r2SCAN with HSE06 band edges run on PtSi on Si (111), with Er segregation (remark: this method failed its lab check; 4f levels left out) finished: n-type Schottky barrier height = 0.51 eV, p-type Schottky barrier height = 0.60 eV